First-principles data

8H-ZnS, (10-10) plane strained biaxially by -1% by RPBE+D3 => effective mass of electrons 0.18 m_e; vs measured: unstrained ZnS (phase not stated): electron mass = 0.28 m_e (at Γ)
trigonal KZnLuH6 [No. 156] by PBEsol => effective mass of electrons 0.39 m_e
WMoSe4, sheet, +2% biaxial strain in its plane by PW91 => effective mass of electrons 0.40 m_e
trigonal In4GaAlN6 [No. 156], +2% axial strain in the [11-20] direction by PBE => effective mass of electrons 0.07 m_e
GaAlO3 [R3m], -2% biaxial strain in the (0001) plane by PBE+D4 => effective mass of electrons 0.35 m_e
orthorhombic Hf2ZrTiO8 [No. 21], (001) plane strained biaxially by +1% by PBEsol => effective mass of electrons 0.88 m_e
orthorhombic ordered Mg0.4Zn0.6O [No. 44], (001) biaxial strain, ε_∥ = -2.25%, ε_⊥ = 0 by LDA => effective mass of electrons 0.26 m_e
orthorhombic GeO2 [No. 20] by PBEsol => effective mass of electrons 0.50 m_e
In2AlP2As [P3m1] by r²SCAN => effective mass of electrons 0.10 m_e
trigonal InAsO4 [No. 152], in the unit cell of InPO4 by r²SCAN => effective mass of electrons 0.35 m_e
tetragonal Ca2BiTaO6 [No. 87] by LDA => effective mass of electrons 0.63 m_e
orthorhombic CuBiO2 [No. 71], (010) plane strained biaxially by -1.5% by PBEsol => effective mass of electrons 0.35 m_e
rhombohedral AuAlO2 [No. 166] by PBE => effective mass of electrons 0.52 m_e
CaCdI4 [C2/m] by r²SCAN => effective mass of electrons 0.60 m_e
beta-Mg3As2 [P-3m1] by PBEsol (remark: doubtful: the k-points may have missed a band edge, or a crossing of bands) => effective mass of electrons 0.32 m_e
orthorhombic BiSbTe3 [No. 26] by SCAN => effective mass of electrons 0.24 m_e
orthorhombic Al8AsPSb6 [No. 38], [001], [100] shear strain component = +1.8% by r²SCAN => effective mass of electrons 0.24 m_e
zircon-type ZrSiO4, (100) plane strained biaxially by +1.5% by r²SCAN (remark: doubtful) => effective mass of electrons 3.45 m_e
Li2PtF6 [P42/mnm], +3% biaxial strain in the (001) plane, other dimensions held by PBEsol (remark: doubtful) => effective mass of electrons 2.39 m_e
trigonal YInAlN3 [No. 164], P-3m1 ordered phase, 33% dissimilar pairs by r²SCAN => effective mass of electrons 0.49 m_e
monoclinic WSSe [No. 8], uniaxial [010] strain of +3%, laterally clamped by vdW-DF-cx => effective mass of electrons 0.51 m_e
monoclinic HfSiO4 [No. 3], -2.25% axial strain in the [010] direction by PBEsol => effective mass of electrons 0.61 m_e
CuAu-ordered Ga2PAs [P-4m2] by PBEsol => effective mass of electrons 0.07 m_e
rhombohedral Mg6SnO7 [No. 166] by PBEsol => effective mass of electrons 0.76 m_e